NaAg4Br5 (sodium silver bromide) (I4/mmm)
functional: r2SCAN+D3(BJ)-ATM
electron effective mass: 0.24 mₑ

Rb2HfCl2I4 (C2/m), +1% uniaxial strain along [100], other dimensions held
functional: vdW-DF-cx
calculated electronic band gap: 2.2 eV

intermetallic Sc3MgIn2 (P4/mmm)
functional: PET-OMat-S (machine-learned potential)
E_f: -0.3 eV atom⁻¹

Ta2VSi2 (P4/mbm)
functional: PET-OMAD-S (machine-learned potential)
bulk modulus K: 200 GPa